{"compound": "Si (111) [Fd-3m]/Si3N4 (0001) [P63/m] stack", "method": "r²SCAN+rVV10 with HSE06 band edges", "valence band offset E_v(Si) − E_v(Si3N4) [eV]": 1.72, "conduction band offset E_c(Si) − E_c(Si3N4) [eV]": -2.95, "experimental value": "the interface of Si with Si3N4 (amorphous): valence band offset = 1.78 eV (in size, film, (001) face, face is that of the Si substrate), conduction band offset = 2.2 eV (Si3N4's edge is the higher)"}
{"compound": "P-4m2 InGaP2(100) [zincblende (110)] on Fd-3m Ge(110)", "method": "r²SCAN+rVV10 with HSE06 band edges", "valence band offset E_v(InGaP2) − E_v(Ge) [eV]": -0.950, "conduction band offset E_c(InGaP2) − E_c(Ge) [eV]": 0.160}
{"compound": "InN (11-20) [P63mc]/MoS2 (0001) [P63/mmc] stack", "method": "r²SCAN+rVV10 with HSE06 band edges", "valence band offset E_v(InN) − E_v(MoS2) [eV]": 0.0609, "conduction band offset E_c(InN) − E_c(MoS2) [eV]": -0.701}
{"compound": "InGaSb2 (001) [P-4m2] [zincblende (100)]/Cu2O (110) [Pn-3m] stack", "method": "r²SCAN+rVV10 with HSE06 band edges", "valence band offset E_v(InGaSb2) − E_v(Cu2O) [eV]": 1.10, "conduction band offset E_c(InGaSb2) − E_c(Cu2O) [eV]": -0.744}
{"compound": "BaSnF6 (10-10) [R-3]/Rb2PtS2 (001) [Immm] stack", "method": "r²SCAN+rVV10 with HSE06 band edges", "valence band offset E_v(BaSnF6) − E_v(Rb2PtS2) [eV]": -7.08, "conduction band offset E_c(BaSnF6) − E_c(Rb2PtS2) [eV]": -1.74}
{"compound": "BaF2 (110) [Fm-3m]/ZrSiO4 (100) [I41/amd] stack", "method": "r²SCAN+rVV10 with HSE06 band edges", "valence band offset E_v(BaF2) − E_v(ZrSiO4) [eV]": -1.50, "conduction band offset E_c(BaF2) − E_c(ZrSiO4) [eV]": 0.846}
{"compound": "P-3m1 HfS2(0001) on P63/mmc MoSe2(0001)", "method": "r²SCAN+rVV10 with HSE06 band edges", "valence band offset E_v(HfS2) − E_v(MoSe2) [eV]": -1.50, "conduction band offset E_c(HfS2) − E_c(MoSe2) [eV]": -1.05}
{"compound": "InGaAs2 (100) [P-4m2] [zincblende (110)]/Mg3Nb6O11 (01-12) [P-3m1] stack", "method": "r²SCAN+rVV10 with HSE06 band edges", "valence band offset E_v(InGaAs2) − E_v(Mg3Nb6O11) [eV]": -0.0296, "conduction band offset E_c(InGaAs2) − E_c(Mg3Nb6O11) [eV]": -0.652}